Simulation summary

* Y2Cu2In (space group P4/mbm): r²SCAN density 6.61 g/cm³, energy above competing phases -25 meV/atom, cohesive energy 4.12 eV/atom, states at Fermi level 0.80 per eV per atom
* cubic Cs2NiVI6 (space group Fm-3m), element: Ni: r2SCAN+U+V mean U by linear response in r2SCAN 4.57 eV, mean V to the ligands by linear response in r2SCAN -0.16 eV
* half-Heusler ScAuSn: HSE06 calculated band gap 0.32 eV
* NaHfF5 (space group R-3): r²SCAN static dielectric constant 7.8